Crystal  Symmetry  experiment  Theory  Result
ordered LaZr₀.₅Ti₀.₅Sb  P4̄m2  -  DFT-r2SCAN  largest atomic magnetic moment 0.82 μB; magnetisation μ_0M 0.06 T; unsigned degree of spin polarisation at E_F 43 %; energy by which FM order is favored over the best competing order 5 meV per magnetic atom
RuNaO₂  C2/m  -  r2SCAN+rVV10  ΔH_f -1.34 eV atom⁻¹
rhombohedral TiBaO₃  -  TiBaO3 (tetragonal, P4mm): band gap = 3.26 eV (298 K)  DFT-HSE06  computed bandgap energy 3.83 eV
KLaF4  R-3m  -  vdW-DF3-opt2  ΔH_f -3.85 eV atom⁻¹
U₄Rb₃O₁₂  P4mm  -  r2SCAN+U  magnetic moment per atom 0.00 μ_B/atom
AgYGe  P6̄2m  -  DFT-r2SCAN  magnetic moment per atom 0.00 μ_B/atom
NbBaLiO₄  P4/nmm  -  DFT-r2SCAN  ΔH_f -2.90 eV atom⁻¹
BaSiO₃  I4̄  -  DFT-HSE06  computed bandgap energy 5.54 eV